Crystal  Case  Functional  Remark  Result
monoclinic O2Zr  C–Ga defect pair (C(O)–Ga(Zr)), charge 0, spin 1/2, on the O site with 3 Zr at a mean 2.09 Å, about C1 symmetry, nucleus: O with 4 Zr at 2.13 to 2.36 Å, 2.81 Å from the atom with the most spin  r²SCAN on HSE06 geometries  this charge is never the stable one; in a test radical the isotropic part was over 25% off the all-electron value  ¹⁷O A_iso -10.1 MHz; anisotropic part b of the ¹⁷O hyperfine interaction (A∥ = a_iso + 2b) -2.76 MHz
monoclinic HfO2  Ba–Ta defect pair (Ba(Hf)–Ta(Hf)), charge -2, spin 1/2, about C1 symmetry, nucleus: O with 1 Hf at 1.99 Å, 1 Ta at 1.99 Å and 1 Ba at 2.55 Å, 1.99 Å from the atom with the most spin  HSE  -  ¹⁷O A_iso 5.45 MHz; anisotropic part b of the ¹⁷O hyperfine interaction (A∥ = a_iso + 2b) -3.93 MHz; ¹⁷O C_Q -2.26 MHz; EFG asymmetry parameter η 0.87; local spin population from Voronoi analysis 0.041 electrons; s-orbital spin population in the atom's PAW sphere -0.001 electrons